Simulation summary

We ran PBEsol on PdPtGe (Pm) and found that its cell length a is 6.598 Å, its lattice parameter b is 3.547 Å, its lattice parameter c is 6.632 Å, its mass density is 13.81 g/cm3, its ⟨d_NN⟩ is 2.503 Å and its angle between the a and c axes of the conventional cell is 119.6 °.

When P substituting for S in WSSe (P-3m1) (1 in 8) is calculated with PBE+D3(BJ), the cell length a is 3.223 Å, the lattice parameter c is 12.31 Å, the ⟨d⟩ from the doped site to its 3 NNs is 2.416 Å and the volumetric strain based on volume per atom is -0.610 %.

When the Bi_{Sn} defect in Cu2 Ni1 Se4 Sn1 (I-4, tetragonal) (1 in 4) is calculated with PBEsol, the cell length a is 5.569 Å, the lattice parameter c is 11.17 Å, the ⟨d⟩ from the doped site to its 4 NNs is 2.746 Å and the volumetric strain based on volume per atom is 0.912 %.

When Cu substituting for Ir in IrCo3Si4 (R3) (1 in 4) is calculated with r2SCAN, the cell length a is 6.315 Å, the lattice parameter c is 7.794 Å, the ⟨d⟩ from the doped site to its 13 NNs is 2.553 Å and the volumetric strain based on volume per atom is -0.766 %.

We ran PBE on the Zn_{Sc} defect in Ga1 O3 Sc1 (R-3, rhombohedral) (1 in 8) and found that its cell length a is 5.206 Å, its lattice parameter c is 14.05 Å, its ⟨d⟩ from the doped site to its 6 NNs is 2.171 Å and its volumetric strain based on volume per atom is -0.286 %.

When the As_{S} defect (12-fold site) in PbCl2-type ThS2 (1 in 16) is calculated with r2SCAN, the cell length a is 7.298 Å, the lattice parameter b is 4.302 Å, the lattice parameter c is 8.726 Å, the ⟨d⟩ from the doped site to its 12 NNs is 3.226 Å and the volumetric strain based on volume per atom is 0.848 %.

When Ag1 Br4 Sb1 (P2/m, monoclinic) is calculated with PBE+D3(BJ), the cell length a is 6.244 Å, the lattice parameter b is 4.060 Å and the lattice parameter c is 7.130 Å.

We ran r2SCAN on C substituting for N (site 3 of 4) in Sc5Al2N7 (C2/m) (7.14% C) and found that its cell length a is 10.30 Å, its lattice parameter b is 3.105 Å, its lattice parameter c is 9.419 Å, its ⟨d⟩ from the doped site to its 6 NNs is 2.208 Å and its volumetric strain based on volume per atom is 0.846 %.

When Ga3PAsSb (P3m1) is calculated with PBEsol, the cell length a is 4.057 Å, the lattice parameter c is 9.966 Å, the mass density is 5.106 g/cm3, the ⟨d_NN⟩ is 2.434 Å and the minimum distance between any two atoms is 2.363 Å.

When S6 Sn1 Ta1 V1 (P312, trigonal) is calculated with PBE+D3(BJ), the cell length a is 6.098 Å, the lattice parameter c is 5.533 Å, the mass density is 5.059 g/cm3, the ⟨d_NN⟩ is 2.432 Å and the average interlayer spacing is 5.533 Å.

We ran PBEsol on the P_{Si} defect in Si (R-3m, rhombohedral) (under -2.4% of biaxial strain in the (111) plane, 1 in 32) and found that its cell length a is 3.751 Å, its lattice parameter c is 9.520 Å, its ⟨d⟩ from the doped site to its 4 NNs is 2.308 Å and its volumetric strain based on volume per atom is -0.056 %.

We ran r2SCAN on Bi substituting for Si (site 2 of 2) in 4H-SiC (P63mc) (1 in 16) and found that its cell length a is 3.122 Å, its lattice parameter c is 10.23 Å, its ⟨d⟩ from the doped site to its 4 NNs is 2.167 Å and its volumetric strain based on volume per atom is 4.522 %.

When As substituting for Se in rock-salt PbSe (Fm-3m) (1 in 16) is calculated with r2SCAN, the cell length a is 6.156 Å, the ⟨d⟩ from the doped site to its 6 NNs is 2.992 Å and the volumetric strain based on volume per atom is -1.250 %.

When nickeline (NiAs) (P63/mmc, hexagonal) is calculated with PBEsol, the cell length a is 3.607 Å, the lattice parameter c is 4.957 Å, the mass density is 7.947 g/cm3, the ⟨d_NN⟩ is 2.423 Å and the minimum distance between any two atoms is 2.423 Å. Measurements on it find a = 3.618, c = 5.034 Å (niccolite, 298 K, X-ray diffraction) and a density of 7.5 g/cm³ (niccolite, specific gravity of natural mineral).

We ran PBE on Ge substituting for Al (next to 8 Al and 4 Mo) in NbMoAl6 (P4/mmm) (1 in 24) and found that its cell length a is 3.839 Å, its lattice parameter c is 8.491 Å, its ⟨d⟩ from the doped site to its 12 NNs is 2.766 Å and its volumetric strain based on volume per atom is 0.411 %.

We ran PBEsol on the Zn_{Rh} defect (site 1 of 3) in Co3 Rh3 Ru2 (P3m1, trigonal) (8.33% Zn) and found that its cell length a is 2.632 Å, its lattice parameter c is 16.66 Å, its ⟨d⟩ from the doped site to its 12 NNs is 2.613 Å and its volumetric strain based on volume per atom is -0.186 %.